- monoclinic HfO$_{2}$ [P2$_{1}$/c, no. 14], Mg–Cu defect pair (Mg$_{Hf}$–Cu$_{i}$), charge state -3: r²SCAN q$_{Bader}$(O) for one atom 1.6 Å from the defect center -1.31 e, q$_{Bader}$(O) for one atom 1.7 Å from the defect center -1.32 e, q$_{Bader}$(O) for one atom 2.4 Å from the defect center -1.32 e, q$_{Bader}$(O) for one atom 2.5 Å from the defect center -1.39 e, q$_{Bader}$(O) for one atom 2.9 Å from the defect center -1.35 e, ⟨q$_{Bader}$⟩ over 2 O atoms at 3.1 Å from the defect centre -1.37 e